Simulation summary

α-In$_{2}$Se$_{3}$-structured In$_{2}$S$_{3}$ single layer, -2% in-plane biaxial strain, relaxed starting from a polar phase, metal coordination number 4 in the lower sublayer and 6 in the upper / r2SCAN+rVV10 (remark: not checked against measurements; another form is lower than the polar one) / shortest In-S distance (In with 4 neighbors) 2.38 Å / longest In-S distance (In with 4 neighbors) 2.49 Å / shortest In-S distance (In with 6 neighbors) 2.52 Å / longest In-S distance (In with 6 neighbors) 2.74 Å